Simulation summary

Formula, Space group, Case, Method, Result
Ca5NpN5, C2/m, -, DFT (r2SCAN), electrons outside the atoms per formula unit 0.46
Sc6IrPd5, Cmmm, -, DFT (r2SCAN), states at Fermi level with spin-orbit coupling 0.59 per eV per atom
La2Pd4Al3Si, P-4m2, -, DFT (r2SCAN), absorption of a small sphere in water (400 to 700 nm) 29 μm²/μm³; absorption of a small sphere in water (700 to 1350 nm) 5.5 μm²/μm³
SrNiPd2In4, R-3m, -, DFT (r2SCAN), formation energy -0.47 eV/atom
Hf2WB6, P6/mmm, -, DFT (r2SCAN), plasma frequency 6.28 eV; rms Fermi velocity 7.46 ×10⁵ m/s; resistivity times mean free path 9.77 ×10⁻¹⁶ Ω m²; lowest plasma frequency 6.16 eV; highest plasma frequency 6.34 eV; resistivity times mean free path along best axis 9.73 ×10⁻¹⁶ Ω m²
Rh4Zn2InSn, P4/mmm, -, DFT (r2SCAN), states at Fermi level with spin-orbit coupling 0.16 per eV per atom
Cs3LiTi7O16, P1, -, DFT (r2SCAN), nearest neighbours (Ti–O) 1.71 Å; nearest neighbours (Li–O) 2.05 Å; nearest neighbours (Cs–O) 2.87 Å
NiIr2O6, P321, -, r2SCAN+U, elastic constant (C11) 391 GPa; elastic constant (C12) 175 GPa; elastic constant (C13) 191 GPa; elastic constant (C33) 281 GPa; elastic constant (C44) 171 GPa; elastic constant (C14) 2.1 GPa
RbCa2NpBr8, P2/m, -, hybrid DFT (HSE06), calculated least direct gap 3.78 eV
K4Ca(CN2)3, Im-3m, -, DFT (r2SCAN), volume 15.9 Å³/atom
Ti2VGa, P4/mmm, -, DFT (r2SCAN), mean Bader charge (Ti) 0.89 e; mean Bader charge (V) -0.53 e; mean Bader charge (Ga) -1.25 e
LiGdO2, P2_1/c, -, DFT (r2SCAN), formation energy -3.06 eV/atom
TiRhPtCu, F-43m, -, DFT (r2SCAN), mean Bader basin volume (Ti) 8.8 Å³; mean Bader basin volume (Rh) 16.6 Å³; mean Bader basin volume (Pt) 19.3 Å³; mean Bader basin volume (Cu) 10.8 Å³
Ba2CaBi2CuF14, C2/c, -, r2SCAN+U, field gradient Vzz (Cu) -22.0 ×10²¹ V/m²; field gradient's asymmetry (Cu) 0.59; quadrupole coupling size (Cu) 117 MHz; highest NQR line (Cu) 61.7 MHz
Y3Co2Zn9, Immm, -, DFT (r2SCAN), states at the Fermi level 0.55 per eV per atom
Ba2MgZn4Ga3, P-4m2, -, DFT (r2SCAN), nearest neighbours (Zn–Ga) 2.64 Å; nearest neighbours (Mg–Zn) 2.72 Å; nearest neighbours (Ba–Ga) 3.45 Å
Ca4Ag2Au, R-3m, -, DFT (r2SCAN), width of hyperbolic range 0.00 eV; mean interband ε2 from 800 to 2500 nm 42
C8H24Cl2N2O, C2/c, -, r2SCAN+rVV10, field gradient Vzz (O) -13.9 ×10²¹ V/m²; field gradient's asymmetry (O) 0.76; quadrupole coupling size (O) 8.62 MHz; highest NQR line (O) 2.37 MHz; field gradient Vzz (N) 2.02 ×10²¹ V/m²; field gradient's asymmetry (N) 0.14
Tl2CeI6, R-3, -, r2SCAN+rVV10, volume 43.1 Å³/atom
Ca5Ag2Bi, I4/mcm, -, DFT (r2SCAN), volume 30.5 Å³/atom
Au3InAl, P2_1/m, -, DFT (r2SCAN), elastic constant (C44) 15.4 GPa; elastic constant (C55) 10.9 GPa; elastic constant (C66) 15.9 GPa; elastic constant (C15) 2.5 GPa; elastic constant (C25) -8.4 GPa; elastic constant (C35) -9.3 GPa
Hf6CoGa2, P-62m, -, DFT (r2SCAN), field gradient Vzz (Co) 10.0 ×10²¹ V/m²; field gradient's asymmetry (Co) 0.00; quadrupole coupling size (Co) 102 MHz; highest NQR line (Co) 21.9 MHz; field gradient Vzz (Ga) 9.44 ×10²¹ V/m²; field gradient's asymmetry (Ga) 0.00
BaCa2AgF8, P-1, -, DFT (r2SCAN), nearest neighbours (Ag–F) 2.08 Å; nearest neighbours (Ca–F) 2.29 Å; nearest neighbours (Ba–F) 2.53 Å
Ba2NiRhSn4, Amm2, -, DFT (r2SCAN), states at Fermi level with spin-orbit coupling 0.46 per eV per atom
YCuSn2, P4/nmm, -, DFT (r2SCAN), permittivity at 633 nm (ε1) -7.7; permittivity at 633 nm (ε2) 9.4
Pt3Sn2Ge2, C2/m, -, DFT (r2SCAN), interband ε2 (0.5 eV) 52; interband ε2 (0.75 eV) 35; interband ε2 (1 eV) 31; interband ε2 (1.25 eV) 28; interband ε2 (1.5 eV) 27; interband ε2 (2 eV) 18
Hg2CuTi-type Mn2NiAl, -, -, DFT (r2SCAN), interband ε2 (0.5 eV) 24; interband ε2 (0.75 eV) 26; interband ε2 (1 eV) 30; interband ε2 (1.25 eV) 23; interband ε2 (1.5 eV) 19; interband ε2 (2 eV) 14
SrBiAs, Cmcm, -, r2SCAN+rVV10, states at the Fermi level 0.41 per eV per atom
NiCuAu, C2/m, -, DFT (r2SCAN), states at the Fermi level 0.47 per eV per atom
Mg5Ir4Sn, C2/m, -, DFT (r2SCAN), states at the Fermi level 0.35 per eV per atom
TaIr, P21/m, -, DFT (r2SCAN), mean Bader basin volume (Ta) 12.8 Å³; mean Bader basin volume (Ir) 19.3 Å³
TiSnF6, C2/m, 119Sn Mössbauer spectrum, DFT (r2SCAN), isomer shift against CaSnO3 or SnO2 (Sn) 4.64 mm/s; quadrupole splitting (Sn) -0.08 mm/s; field gradient Vzz (Sn) 0.95 ×10²¹ V/m²; field gradient's asymmetry (Sn) 0.36